Calculated properties

* ZnHfO3 (R3c, no. 161), (11-20) plane strained biaxially by +2%, remaining dimensions unchanged: GGA-PBE (remark: doubtful: a control may not isolate what it is meant to, or may not be quite as described) calculated smallest direct gap 3.302 eV
* SnSiO4 (P63, no. 173): SevenNet-0 (machine-learned potential) (remark: without LO-TO splitting) highest zone-center phonon frequency 1107 cm⁻¹
* WReS4 (P-6m2, no. 187): GGA-PBEsol density of states within about 0.2 eV of the Fermi level 0.597 states/eV per atom, spin polarisation near the Fermi level 6.64 %, largest spin moment on one atom 0.157 μB
* TaSiC2 (P-4m2, no. 115): MACE-MPA-0 (machine-learned potential) volume 12.1 Å³ per atom
* HfSSe, sheet, -1% biaxial strain in its plane: r²SCAN electron affinity 5.03 eV
* SnGeS3Se (Ima2), -1.5% biaxial strain in the (001) plane: r²SCAN volume 22.1 Å³ per atom
* In8P3As5 (Pm), -2% biaxial strain in the (001) plane: HSE calculated band gap 0.78 eV
* Ca2CdZnO4 (P4/mmm, no. 123): PBE+D3(BJ) volume 12.8 Å³ per atom
* SnGeS2Se2 (P-3m1, no. 164): GGA-PBE (remark: doubtful: it includes the strain energy of another functional's geometry) formation energy -0.20 eV per atom
* NbSi2C3 (P3m1): GGA-PBEsol (remark: doubtful: the average over energy may be far from the value at the Fermi level itself, and can even change the other way) density of states within about 0.4 eV of the Fermi level 0.300 states/eV per atom
* Tm6Co2Sn (Immm): GGA-PBE volume 24.0 Å³ per atom
* CoH3 (R-3c, no. 167): PET-OMat-S (machine-learned potential) volume 5.6 Å³ per atom
* CaAl2HfO6 (I-42m, no. 121): r²SCAN mean electron effective mass 1.03 electron masses
* Ba2YNbO6 (Fm-3m), +1.5% biaxial strain in the (110) plane, other dimensions held: GGA-PBE (remark: doubtful) static dielectric constant 136.7 [expt.: unstrained Ba2YNbO6 (Fm-3m): static permittivity 29 (ceramic, 300 K, at 4.9 GHz)]
* RuPdGe2 (Pmn21, no. 31), (100) plane strained biaxially by +1.5%, remaining dimensions unchanged: RPBE calculated band gap 0.00 eV
* CuAu-I ordered InGaAs2: PBE0 calculated smallest direct gap 1.536 eV [expt.: Ga0.5In0.5As (alloy, F-43m): band gap 0.72 eV (polycrystal, 300 K, direct, n = 5e16 to 2.5e18 cm-3, photoconductivity)]
* Li2ZnOSe (P4/mmm, no. 123): MACE-MPA-0 (machine-learned potential) volume 13.2 Å³ per atom
* TiSnS4 (P-3m1, no. 164), biaxially strained by +1.6% in the (0001) plane: HSE calculated smallest direct gap 1.121 eV
* In2Sn5 (C2/m): RPBE (remark: doubtful: it includes the strain energy of another functional's geometry) formation energy 0.05 eV per atom
* B2Al2P3As (Amm2): r²SCAN calculated band gap 0.73 eV
* ScCu3In2O6 (C2/m): MACE-MPA-0 (machine-learned potential) formation energy -1.67 eV per atom
* TiMn5Sn2 (Amm2): GGA-PBE (remark: doubtful) lattice constant a 4.383 Å, lattice constant b 5.725 Å, lattice constant c 9.322 Å, density 7.950 g/cm³, mean distance to the nearest neighbour 2.541 Å, shortest distance from Ti to its first shell of neighbours 2.473 Å
* SrZn2N2 (P2/m, no. 10), uniaxial strain ε = +0.8% along [100]: PET-MAD-S 1.6 (machine-learned potential) volume 14.9 Å³ per atom
* TlSrLaWO6 (F-43m, no. 216), same cell size and shape as KSrLaWO6: HSE06@PBE calculated smallest direct gap 4.156 eV
* Ba2CoCuO6 (P-3m1), -3% uniaxial strain along [0001]: GGA-PBEsol net magnetic moment 0.00 μB per atom
* Sc5Y2N7 (R-3m, no. 166), same cell size and shape as Sc5In2N7: GGA-PBE mean distance to the nearest neighbour 2.280 Å, mean distance from the Y site to its 6 nearest neighbours 2.357 Å
* MoFe6Co (P-6m2, no. 187): GGA-PBEsol volume 10.5 Å³ per atom
* TiBiFe2O6 (R3, no. 146), at 6 gigapascals: GGA-PBEsol (remark: not the ground state) calculated band gap 0.00 eV
* Ca4In2Mn2O11 (P4/mmm, no. 123): GGA-PBE (remark: not the ground state) density of states within about 0.4 eV of the Fermi level 0.113 states/eV per atom, spin polarisation near the Fermi level 85.94 %, largest spin moment on one atom 2.263 μB
* cubic SrTiO3, biaxially strained by +1% in the (001) plane: r²SCAN calculated band gap 2.35 eV [expt.: unstrained SrTiO3 (Pm-3m): band gap 3.2 eV (298 K)]
* Al2AsP (R3m, no. 160): GGA-PBE mean electron effective mass 0.33 electron masses
* MgNiAsCl (P-6m2, no. 187): GGA-PBEsol volume 20.6 Å³ per atom